Calculated properties

- surface-hydroxylated m-HfO2(-111) (2.3 OH_t and 2.3 OH_br per nm²), surface Hf atom (bonded to H and 6 O; 2.1 Å below the adsorbate-free surface's top heavy atom) beside intact adsorbed AlHMe2, surface coverage 0.76 nm⁻²: r²SCAN ΔSCF on r²SCAN+rVV10 geometries (remark: its lab check passed, but had no case like this; a bond of the surface opens; less sure for a transition metal in a compound) Hf 4f7/2 BE shift from the substrate signal -0.01 eV, initial-state contribution to the Hf 4f7/2 core-level shift relative to the substrate peak -0.02 eV, final-state relaxation term in BE(Hf 4f7/2) − BE(substrate Hf 4f7/2) 0.01 eV